DFT results

* orthorhombic CdZn7Se2Te6 [Pmm2], under biaxial strain of -0.8% in the (010) plane: r²SCAN (remark: without LO-TO splitting) highest optical phonon frequency at Γ 207 cm⁻¹
* YMn2Sn2 [I4/mmm], on the lattice of YMn2Ge2: r²SCAN (remark: without LO-TO splitting) highest optical phonon frequency at Γ 295 cm⁻¹
* trigonal Ge3Ga3Sb3SeS2 [P31m], +1% [11-20] uniaxial strain: r2SCAN+D3(BJ) (remark: without LO-TO splitting) highest optical phonon frequency at Γ 300 cm⁻¹
* cubic Co2GaGe [Fm-3m], under biaxial strain of +3% in the (001) plane: HSE (remark: without LO-TO splitting) highest optical phonon frequency at Γ 214 cm⁻¹
* hexagonal ScAgAl [P-6m2]: HSE (remark: without LO-TO splitting) highest optical phonon frequency at Γ 297 cm⁻¹
* Ta3AlC2 MAX phase, +1.5% [1-100] uniaxial strain: r²SCAN (remark: without LO-TO splitting) highest optical phonon frequency at Γ 692 cm⁻¹
* hcp Co [P6_3/mmc]: GGA-PBEsol (remark: without LO-TO splitting) highest optical phonon frequency at Γ 266 cm⁻¹
* trigonal InGaAlAs3 [P3m1]: r²SCAN (remark: without LO-TO splitting) highest optical phonon frequency at Γ 365 cm⁻¹
* trigonal ScAl2N3 [P3m1], P = 12 GPa: GGA-PBEsol (remark: without LO-TO splitting) highest optical phonon frequency at Γ 822 cm⁻¹
* EuOH [R-3m], -4.5% biaxial strain in the (0001) plane: r²SCAN (remark: without LO-TO splitting) highest optical phonon frequency at Γ 978 cm⁻¹
* rutile RuO2, under biaxial strain of -1.5% in the (110) plane: GGA-PBEsol (remark: without LO-TO splitting) highest optical phonon frequency at Γ 752 cm⁻¹; vs lab value: unstrained RuO2 (rutile, P42/mnm): highest zone-centre phonon = 716 cm⁻¹ (single crystal, B2g, highest of Raman-active modes only, Raman scattering)
* Sn4SSe2Te [Cmmm], on the lattice of Pb4SSe2Te: GGA-PBEsol (remark: without LO-TO splitting) highest optical phonon frequency at Γ 143 cm⁻¹